| formula | symmetry | functional | high-frequency relative permittivity | RI | Δn | sub-gap reflectivity R | electronic polarizability volume [Å³ per formula unit] |
|---|---|---|---|---|---|---|---|
| ZnNi2O4 | I41/a | DFT-HSE06 | 6.17 | 2.48 | 0.108 | 0.181 | 10.4 |